Computed values

Formula  Space group  Method  Elastic Debye temperature θ_D [K]
Cs2BaMg2S4  #12  GGA-PBEsol  206.3
BaGa2O4  Ama2  MACE-MPA-0 (machine-learned potential)  338.8
CsKLi2Te2  P-3m1  GGA-PBEsol  179.9
Nb5Pt  #12  HSE  325.0
SrGaAlTe4  #125  GGA-PBEsol  189.0
SrCd2Bi2  #164  HSE12s  161.3
VPd2Cu  P4/mmm  r²SCAN  379.5
SrLi2S2  #164  DFT-LDA  431.2
TiZn5  #65  GGA-PBEsol  379.7
ScFe2In  #225  GGA-PBEsol  262.6
La2AuAg3  #25  GGA-PBEsol  171.9
BaPbF4  #123  GGA-PBEsol  249.2
BaSrB2S5  P1  SevenNet-0 (machine-learned potential)  178.7
CrRh4CuGa2  #123  GGA-PBEsol  389.3
In3GaAs2Sb2  Pmm2  PET-OMAD-S (machine-learned potential)  215.2
RbBa2TaO5  #71  GGA-PBEsol  301.0
RbY2CsS4  #187  PBEsol+SOC  288.2
Li3CuCl4  #160  DFT-LDA  214.3
BaMg2As2O8  #148  GGA-PBEsol  433.2
VMnCd  I4mm  HSE  447.1
SrMgCu2  #166  HSE  231.2
Cu2HgCl3I  #1  GGA-PBEsol  137.3
Ta2RhPd  #123  HSE  321.6
Ba2AuCu  #160  optB88-vdW  119.4